Simulation summary

When a Zn atom (bonded to 5 O at 1.86 to 2.47 Å) in low-density non-crystalline InGaZnO$_4$ (mass density 5.53 g/cm³) (pristine, quenched model 3) is calculated with HSE06 on r²SCAN geometries (remark: such values missed their lab check; a learned potential made the glass), the quadrupole coupling C_Q of ⁶⁷Zn is -39.7 MHz.